{"compound": "amorphous In-Ga-Zn oxide (In:Ga:Zn = 3:1:2)", "system": "H atom (neighbours Zn at 1.66 Å (which has 3 O), In at 1.88 Å (5 O); nearest O at 2.83 and 2.86 Å) at an O vacancy holding two H (charge 0; as two H on metals; the missing O was bonded to 1 In and 2 Zn; nearest metals Zn at 2.0 Å, In at 2.0 Å, Zn at 2.3 Å, In at 3.2 Å and Ga at 3.5 Å)", "method": "HSE06 on r2SCAN geometries", "remark": "such values missed their lab check, which had only other elements; a learned potential made the glass", "quadrupole coupling C_Q of ²H [MHz]": 0.064, "field-gradient asymmetry η": 0.38}
{"compound": "a-In–Ga–Zn–O with cation ratio In:Ga:Zn = 5:1:6", "system": "H atom (of a hydroxyl; nearest O at 0.970 and 2.19 Å; its O has Zn at 2.04 Å (which has 4 O), Zn at 2.22 Å (5 O), In at 2.52 Å (6 O)) at interstitial H (charge +1; as a hydroxyl; nearest metals Zn at 2.4 Å, Ga at 2.6 Å, Zn at 2.6 Å, Zn at 2.7 Å and In at 2.8 Å)", "method": "HSE06 on r2SCAN geometries", "remark": "such values missed their lab check, which had only other elements; a learned potential made the glass", "quadrupole coupling C_Q of ²H [MHz]": 0.291, "field-gradient asymmetry η": 0.02}
{"compound": "amorphous Ga2O3", "system": "H atom (neighbours Ga at 1.66 Å (which has 4 O), Ga at 1.89 Å (4 O); nearest O at 2.37 and 2.38 Å) at interstitial H (charge -1; as H on metal; nearest metals Ga at 1.7 Å, Ga at 1.9 Å, Ga at 2.8 Å, Ga at 3.2 Å and Ga at 3.3 Å)", "method": "LAK on r2SCAN geometries", "remark": "such values missed their lab check, which had only other elements; a learned potential made the glass; usually not the lowest form at this charge", "quadrupole coupling C_Q of ²H [MHz]": 0.044, "field-gradient asymmetry η": 0.65}
{"compound": "amorphous In-Ga-Zn oxide (In:Ga:Zn = 2:3:1)", "system": "H atom (of a hydroxyl; nearest O at 1.023 and 1.49 Å; its O has Ga at 1.86 Å (which has 4 O), In at 2.11 Å (6 O)) at interstitial H (charge +1; as a hydroxyl; nearest metals Ga at 2.3 Å, In at 2.6 Å, In at 2.7 Å, In at 2.9 Å and In at 2.9 Å)", "method": "r2SCAN meta-GGA", "remark": "such values missed their lab check, which had only other elements; a learned potential made the glass", "quadrupole coupling C_Q of ²H [MHz]": 0.143, "field-gradient asymmetry η": 0.18}
{"compound": "a-In–Ga–Zn–O with cation ratio In:Ga:Zn = 2:1:3", "system": "H atom (neighbours Zn at 1.59 Å (which has 3 O), In at 2.19 Å (5 O); nearest O at 2.51 and 2.69 Å) at an O vacancy holding two H (charge 0; as two H on metals; the missing O was bonded to 1 Ga and 3 Zn; nearest metals Zn at 1.9 Å, Zn at 2.0 Å, Zn at 2.5 Å, Ga at 3.2 Å and Zn at 3.3 Å)", "method": "HSE06 on r2SCAN geometries", "remark": "such values missed their lab check, which had only other elements; a learned potential made the glass", "quadrupole coupling C_Q of ²H [MHz]": 0.057, "field-gradient asymmetry η": 0.30}
{"compound": "a-In–Ga–Zn–O with cation ratio In:Ga:Zn = 1:1:4", "system": "H atom (neighbours In at 1.83 Å (which has 5 O), In at 2.06 Å (4 O), Zn at 2.16 Å (4 O); nearest O at 2.34 and 2.51 Å) at interstitial H (charge -1; as H on metal; nearest metals In at 1.8 Å, In at 2.1 Å, Zn at 2.2 Å, Zn at 2.4 Å and Zn at 3.2 Å)", "method": "LAK on r2SCAN geometries", "remark": "such values missed their lab check, which had only other elements; a learned potential made the glass; usually not the lowest form at this charge", "quadrupole coupling C_Q of ²H [MHz]": 0.038, "field-gradient asymmetry η": 0.66}
{"compound": "a-Ga-Zn-O (cation ratio Ga:Zn = 2:1)", "system": "H atom (neighbours Ga at 1.65 Å (which has 4 O), Zn at 1.68 Å (3 O); nearest O at 2.63 and 2.65 Å) at an O vacancy holding two H (charge +2; as one H on metal and a hydroxyl; the missing O was bonded to 2 Ga and 1 Zn; nearest metals Zn at 1.7 Å, Ga at 1.8 Å, Ga at 3.1 Å, Ga at 3.3 Å and Ga at 3.3 Å)", "method": "HSE06 on r2SCAN geometries", "remark": "such values missed their lab check, which had only other elements; a learned potential made the glass; includes a lasting rearrangement of the glass", "quadrupole coupling C_Q of ²H [MHz]": 0.085, "field-gradient asymmetry η": 0.28}
{"compound": "a-In-Ga-O (cation ratio In:Ga = 1:2)", "system": "H atom (neighbours Ga at 1.54 Å (which has 3 O), Ga at 2.10 Å (5 O); nearest O at 2.41 and 2.42 Å) at an O vacancy with two H 3.5 and 4.1 Å away (charge 0; as two H on metals; the missing O was bonded to 1 In and 2 Ga; the metals nearest to the vacant site are Ga at 2.0 Å, In at 2.0 Å, Ga at 2.3 Å, In at 3.0 Å and In at 3.5 Å)", "method": "HSE06 on r2SCAN geometries", "remark": "such values missed their lab check, which had only other elements; a learned potential made the glass", "quadrupole coupling C_Q of ²H [MHz]": 0.089, "field-gradient asymmetry η": 0.17}
{"compound": "a-In–Ga–Zn–O with cation ratio In:Ga:Zn = 2:2:1", "system": "H atom (of a hydroxyl; nearest O at 0.970 and 2.17 Å; its O has In at 2.17 Å (which has 5 O), In at 2.28 Å (6 O)) at interstitial H (charge -1; as a hydroxyl; nearest metals In at 2.6 Å, Ga at 2.7 Å, In at 2.8 Å, Ga at 2.8 Å and In at 2.8 Å)", "method": "LAK on r2SCAN geometries", "remark": "such values missed their lab check, which had only other elements; a learned potential made the glass; metals trap two of the electrons, and in HSE06 such forms are almost never as stable as charge +1; includes a lasting rearrangement of the glass", "quadrupole coupling C_Q of ²H [MHz]": 0.285, "field-gradient asymmetry η": 0.06}
{"compound": "a-Ga-Zn-O (cation ratio Ga:Zn = 5:1)", "system": "H atom (neighbours Ga at 1.62 Å (which has 3 O), Zn at 1.79 Å (3 O); nearest O at 2.56 and 2.64 Å) at an O vacancy with one H 2.2 Å away (charge -1; as H on metal; the missing O was bonded to 2 Ga and 1 Zn; the metals nearest to the vacant site are Ga at 1.6 Å, Ga at 1.7 Å, Zn at 2.4 Å, Ga at 3.0 Å and Ga at 3.1 Å)", "method": "r2SCAN meta-GGA", "remark": "such values missed their lab check, which had only other elements; a learned potential made the glass; metals trap two of the electrons", "quadrupole coupling C_Q of ²H [MHz]": 0.083, "field-gradient asymmetry η": 0.10}
{"compound": "amorphous In-Ga-Zn oxide (In:Ga:Zn = 1:3:6)", "system": "H atom (neighbours Zn at 1.69 Å (which has 3 O), Zn at 1.69 Å (3 O); nearest O at 2.63 and 2.71 Å) at an O vacancy holding one H (charge +1; as H on metal; the missing O was bonded to 1 Ga and 3 Zn; nearest metals Zn at 1.8 Å, Zn at 1.8 Å, Zn at 2.7 Å, Zn at 2.9 Å and Ga at 2.9 Å)", "method": "LAK on r2SCAN geometries", "remark": "such values missed their lab check, which had only other elements; a learned potential made the glass; includes a lasting rearrangement of the glass", "quadrupole coupling C_Q of ²H [MHz]": 0.055, "field-gradient asymmetry η": 0.59}
{"compound": "amorphous In-Zn oxide (In:Zn = 5:1)", "system": "H atom (of a hydroxyl; nearest O at 0.981 and 1.88 Å; its O has In at 2.16 Å (which has 6 O), In at 2.25 Å (5 O)) at interstitial H (charge +1; as a hydroxyl; nearest metals In at 2.6 Å, In at 2.6 Å, In at 2.6 Å, In at 2.8 Å and In at 3.4 Å)", "method": "r2SCAN meta-GGA", "remark": "such values missed their lab check, which had only other elements; a learned potential made the glass", "quadrupole coupling C_Q of ²H [MHz]": 0.247, "field-gradient asymmetry η": 0.07}
{"compound": "a-In-Ga-O (cation ratio In:Ga = 1:1)", "system": "H atom (neighbours Ga at 1.80 Å (which has 4 O), In at 1.84 Å (4 O); nearest O at 2.30 and 2.43 Å) at an O vacancy holding one H (charge +1; as H on metal; the missing O was bonded to 1 In and 2 Ga; nearest metals Ga at 1.6 Å, In at 2.1 Å, Ga at 2.1 Å, In at 3.5 Å and Ga at 3.7 Å)", "method": "HSE06 on r2SCAN geometries", "remark": "such values missed their lab check, which had only other elements; a learned potential made the glass", "quadrupole coupling C_Q of ²H [MHz]": 0.045, "field-gradient asymmetry η": 0.64}
{"compound": "amorphous In-Zn oxide (In:Zn = 1:3)", "system": "H atom (of a hydroxyl; nearest O at 1.000 and 1.59 Å; its O has Zn at 1.97 Å (which has 5 O), Zn at 2.00 Å (4 O), Zn at 2.02 Å (4 O)) at interstitial H (charge -1; as a hydroxyl; nearest metals Zn at 2.2 Å, Zn at 2.4 Å, Zn at 2.5 Å, Zn at 2.5 Å and Zn at 2.6 Å)", "method": "r2SCAN meta-GGA", "remark": "such values missed their lab check, which had only other elements; a learned potential made the glass; it may ionize in a larger cell; metals trap two of the electrons, and in HSE06 such forms are almost never as stable as charge +1", "quadrupole coupling C_Q of ²H [MHz]": 0.185, "field-gradient asymmetry η": 0.06}
{"compound": "a-In-Ga-O (cation ratio In:Ga = 2:1)", "system": "H atom (of a hydroxyl; nearest O at 0.977 and 1.99 Å; its O has In at 2.13 Å (which has 5 O), In at 2.14 Å (6 O)) at interstitial H (charge +1; as a hydroxyl; nearest metals In at 2.6 Å, In at 2.8 Å, In at 2.8 Å, Ga at 3.3 Å and In at 3.6 Å)", "method": "r2SCAN meta-GGA", "remark": "such values missed their lab check, which had only other elements; a learned potential made the glass", "quadrupole coupling C_Q of ²H [MHz]": 0.259, "field-gradient asymmetry η": 0.07}
{"compound": "a-In–Ga–Zn–O with cation ratio In:Ga:Zn = 3:1:1", "system": "H atom (of a hydroxyl; nearest O at 0.993 and 1.82 Å; its O has In at 2.17 Å (which has 5 O), In at 2.37 Å (6 O), In at 2.55 Å (6 O)) at interstitial H (charge +1; as a hydroxyl; nearest metals In at 2.4 Å, Zn at 2.6 Å, In at 2.6 Å, In at 2.9 Å and Ga at 3.0 Å)", "method": "HSE06 on r2SCAN geometries", "remark": "such values missed their lab check, which had only other elements; a learned potential made the glass", "quadrupole coupling C_Q of ²H [MHz]": 0.214, "field-gradient asymmetry η": 0.12}
{"compound": "a-In-Ga-O (cation ratio In:Ga = 3:1)", "system": "H atom (of a hydroxyl; nearest O at 1.028 and 1.59 Å; its O has In at 2.15 Å (which has 3 O), In at 2.20 Å (6 O)) at interstitial H (charge -1; as a hydroxyl; nearest metals In at 2.6 Å, In at 2.6 Å, In at 2.9 Å, In at 3.2 Å and In at 3.5 Å)", "method": "HSE06 on r2SCAN geometries", "remark": "such values missed their lab check, which had only other elements; a learned potential made the glass; metals trap two of the electrons, and in HSE06 such forms are almost never as stable as charge +1", "quadrupole coupling C_Q of ²H [MHz]": 0.142, "field-gradient asymmetry η": 0.19}
{"compound": "a-In–Ga–Zn–O with cation ratio In:Ga:Zn = 4:1:1", "system": "H atom (neighbours Ga at 1.57 Å (which has 3 O), In at 1.99 Å (5 O); nearest O at 2.24 and 2.51 Å) at an O vacancy with one H 3.5 Å away (charge -1; as H on metal; the missing O was bonded to 2 In and 1 Ga; the metals nearest to the vacant site are In at 1.7 Å, In at 1.8 Å, In at 2.1 Å, In at 3.0 Å and In at 3.6 Å)", "method": "LAK on r2SCAN geometries", "remark": "such values missed their lab check, which had only other elements; a learned potential made the glass; it may ionize in a larger cell; metals trap two of the electrons, and in HSE06 such forms are almost never as stable as charge +1", "quadrupole coupling C_Q of ²H [MHz]": 0.099, "field-gradient asymmetry η": 0.08}
{"compound": "amorphous In-Zn oxide (In:Zn = 1:5)", "system": "H atom (neighbours Zn at 1.71 Å (which has 3 O), Zn at 1.80 Å (2 O), Zn at 1.86 Å (3 O); nearest O at 2.71 and 2.73 Å) at an O vacancy holding two H (charge 0; as two H on metals; the missing O was bonded to 4 Zn; nearest metals Zn at 1.7 Å, Zn at 2.0 Å, Zn at 2.1 Å, Zn at 2.6 Å and In at 3.1 Å)", "method": "LAK on r2SCAN geometries", "remark": "such values missed their lab check, which had only other elements; a learned potential made the glass", "quadrupole coupling C_Q of ²H [MHz]": -0.042, "field-gradient asymmetry η": 0.70}
{"compound": "a-In-Ga-O (cation ratio In:Ga = 1:5)", "system": "H atom (neighbours Ga at 1.67 Å (which has 4 O), Ga at 1.85 Å (4 O); nearest O at 2.60 and 2.62 Å; H at 2.13 Å) at an O vacancy holding two H (charge 0; as two H on metals; the missing O was bonded to 3 Ga; nearest metals Ga at 1.9 Å, Ga at 1.9 Å, Ga at 2.1 Å, Ga at 3.1 Å and Ga at 3.6 Å)", "method": "LAK on r2SCAN geometries", "remark": "such values missed their lab check, which had only other elements; a learned potential made the glass", "quadrupole coupling C_Q of ²H [MHz]": 0.068, "field-gradient asymmetry η": 0.27}
{"compound": "amorphous In2O3", "system": "H atom (neighbours In at 1.81 Å (which has 5 O), In at 2.02 Å (5 O); nearest O at 2.37 and 2.48 Å) at interstitial H (charge -1; as H on metal; nearest metals In at 1.8 Å, In at 2.0 Å, In at 2.9 Å, In at 3.1 Å and In at 3.1 Å)", "method": "LAK on r2SCAN geometries", "remark": "such values missed their lab check, which had only other elements; a learned potential made the glass; usually not the lowest form at this charge; includes a lasting rearrangement of the glass", "quadrupole coupling C_Q of ²H [MHz]": 0.042, "field-gradient asymmetry η": 0.57}
{"compound": "amorphous InGaZnO4 quenched at 3 K/ps", "system": "H atom (neighbours In at 1.78 Å (which has 5 O), Zn at 1.86 Å (4 O); nearest O at 2.67 and 2.82 Å) at an O vacancy holding one H (charge -1; as H on metal; the missing O was bonded to 1 In, 1 Ga and 1 Zn; nearest metals Zn at 1.7 Å, In at 2.0 Å, Ga at 2.6 Å, Ga at 3.4 Å and Ga at 3.6 Å)", "method": "LAK on r2SCAN geometries", "remark": "such values missed their lab check, which had only other elements; a learned potential made the glass; metals trap two of the electrons, and in HSE06 such forms are almost never as stable as charge +1", "quadrupole coupling C_Q of ²H [MHz]": 0.065, "field-gradient asymmetry η": 0.19}
{"compound": "a-In–Ga–Zn–O with cation ratio In:Ga:Zn = 1:2:1", "system": "H atom (neighbours Zn at 1.64 Å (which has 4 O), In at 2.00 Å (4 O); nearest O at 2.63 and 2.73 Å) at an O vacancy holding one H (charge -1; as H on metal; the missing O was bonded to 1 In, 1 Ga and 1 Zn; nearest metals Ga at 1.6 Å, Zn at 1.7 Å, In at 2.5 Å, Zn at 3.2 Å and Ga at 3.2 Å)", "method": "r2SCAN meta-GGA", "remark": "such values missed their lab check, which had only other elements; a learned potential made the glass; metals trap two of the electrons, and in HSE06 such forms are almost never as stable as charge +1", "quadrupole coupling C_Q of ²H [MHz]": 0.047, "field-gradient asymmetry η": 0.61}
{"compound": "a-In–Ga–Zn–O with cation ratio In:Ga:Zn = 1:4:1", "system": "H atom (neighbours Ga at 1.71 Å (which has 3 O), Ga at 1.80 Å (3 O); nearest O at 2.64 and 2.80 Å) at an O vacancy holding one H (charge +1; as H on metal; the missing O was bonded to 2 Ga and 1 Zn; nearest metals Ga at 1.9 Å, Ga at 1.9 Å, Zn at 2.3 Å, Zn at 3.6 Å and Zn at 3.7 Å)", "method": "LAK on r2SCAN geometries", "remark": "such values missed their lab check, which had only other elements; a learned potential made the glass", "quadrupole coupling C_Q of ²H [MHz]": 0.074, "field-gradient asymmetry η": 0.25}
{"compound": "a-In–Ga–Zn–O with cation ratio In:Ga:Zn = 10:1:1", "system": "H atom (of a hydroxyl; nearest O at 0.972 and 2.58 Å; its O has In at 2.16 Å (which has 5 O), In at 2.29 Å (6 O), In at 2.46 Å (6 O)) at interstitial H (charge +1; as a hydroxyl; nearest metals In at 2.7 Å, In at 2.7 Å, In at 2.7 Å, In at 3.2 Å and In at 3.2 Å)", "method": "r2SCAN meta-GGA", "remark": "such values missed their lab check, which had only other elements; a learned potential made the glass; the structure isn't a minimum in HSE06", "quadrupole coupling C_Q of ²H [MHz]": 0.285, "field-gradient asymmetry η": 0.02}
{"compound": "a-In-Zn-O (cation ratio In:Zn = 2:1)", "system": "H atom (neighbours Zn at 1.73 Å (which has 3 O), In at 2.11 Å (6 O), In at 2.24 Å (4 O); nearest O at 2.51 and 2.61 Å) at interstitial H (charge -1; as H on metal; nearest metals Zn at 1.7 Å, In at 2.1 Å, In at 2.2 Å, In at 3.0 Å and In at 3.0 Å)", "method": "r2SCAN meta-GGA", "remark": "such values missed their lab check, which had only other elements; a learned potential made the glass; usually not the lowest form at this charge", "quadrupole coupling C_Q of ²H [MHz]": 0.027, "field-gradient asymmetry η": 0.77}
{"compound": "amorphous Ga-Zn oxide (Ga:Zn = 1:1)", "system": "H atom (neighbours Zn at 1.62 Å (which has 3 O), Zn at 1.73 Å (4 O); nearest O at 2.57 and 2.67 Å) at an O vacancy with one H 2.2 Å away (charge -1; as H on metal; the missing O was bonded to 2 Ga and 2 Zn; the metals nearest to the vacant site are Ga at 1.4 Å, Ga at 1.6 Å, Zn at 2.1 Å, Zn at 2.6 Å and Zn at 2.7 Å)", "method": "LAK on r2SCAN geometries", "remark": "such values missed their lab check, which had only other elements; a learned potential made the glass; metals trap two of the electrons", "quadrupole coupling C_Q of ²H [MHz]": 0.087, "field-gradient asymmetry η": 0.09}
{"compound": "a-In–Ga–Zn–O with cation ratio In:Ga:Zn = 2:1:2", "system": "H atom (of a hydroxyl; nearest O at 0.989 and 1.64 Å; its O has Zn at 2.04 Å (which has 5 O), Zn at 2.08 Å (4 O), In at 2.26 Å (5 O)) at interstitial H (charge -1; as a hydroxyl; nearest metals Zn at 2.4 Å, Zn at 2.5 Å, In at 2.7 Å, In at 2.9 Å and In at 3.0 Å)", "method": "LAK on r2SCAN geometries", "remark": "such values missed their lab check, which had only other elements; a learned potential made the glass; it may ionize in a larger cell; metals trap two of the electrons, and in HSE06 such forms are almost never as stable as charge +1; includes a lasting rearrangement of the glass", "quadrupole coupling C_Q of ²H [MHz]": 0.216, "field-gradient asymmetry η": 0.05}
{"compound": "a-Ga-Zn-O (cation ratio Ga:Zn = 1:5)", "system": "H atom (neighbours Zn at 1.61 Å (which has 3 O), Zn at 1.71 Å (5 O); nearest O at 2.49 and 2.53 Å) at interstitial H (charge -1; as H on metal; nearest metals Zn at 1.6 Å, Zn at 1.7 Å, Zn at 2.7 Å, Zn at 2.9 Å and Zn at 3.0 Å)", "method": "HSE06 on r2SCAN geometries", "remark": "such values missed their lab check, which had only other elements; a learned potential made the glass; usually not the lowest form at this charge; includes a lasting rearrangement of the glass", "quadrupole coupling C_Q of ²H [MHz]": 0.084, "field-gradient asymmetry η": 0.20}
{"compound": "amorphous In-Zn oxide (In:Zn = 1:2)", "system": "H atom (of a hydroxyl; nearest O at 1.016 and 1.61 Å; its O has Zn at 1.88 Å (which has 4 O), In at 2.13 Å (5 O)) at interstitial H (charge +1; as a hydroxyl; nearest metals Zn at 2.3 Å, In at 2.7 Å, Zn at 2.8 Å, In at 2.9 Å and Zn at 3.0 Å)", "method": "HSE06 on r2SCAN geometries", "remark": "such values missed their lab check, which had only other elements; a learned potential made the glass; includes a lasting rearrangement of the glass", "quadrupole coupling C_Q of ²H [MHz]": 0.158, "field-gradient asymmetry η": 0.08}
{"compound": "amorphous Ga-Zn oxide (Ga:Zn = 1:2)", "system": "H atom (of a hydroxyl; nearest O at 0.982 and 1.80 Å; its O has Ga at 1.92 Å (which has 4 O), Zn at 2.03 Å (4 O), Zn at 2.25 Å (5 O)) at an O vacancy holding two H (charge +2; as one H on metal and a hydroxyl; the missing O was bonded to 4 Zn; nearest metals Zn at 1.8 Å, Zn at 1.9 Å, Zn at 2.1 Å, Zn at 2.4 Å and Zn at 3.4 Å)", "method": "r2SCAN meta-GGA", "remark": "such values missed their lab check, which had only other elements; a learned potential made the glass", "quadrupole coupling C_Q of ²H [MHz]": 0.236, "field-gradient asymmetry η": 0.08}
{"compound": "a-In–Ga–Zn–O with cation ratio In:Ga:Zn = 3:2:1", "system": "H atom (of a hydroxyl; nearest O at 0.969 and 2.27 Å; its O has Ga at 1.88 Å (which has 4 O), Zn at 2.07 Å (5 O)) at interstitial H (charge +1; as a hydroxyl; nearest metals Ga at 2.4 Å, Zn at 2.5 Å, Ga at 2.8 Å, Zn at 2.9 Å and Ga at 3.1 Å)", "method": "r2SCAN meta-GGA", "remark": "such values missed their lab check, which had only other elements; a learned potential made the glass", "quadrupole coupling C_Q of ²H [MHz]": 0.290, "field-gradient asymmetry η": 0.05}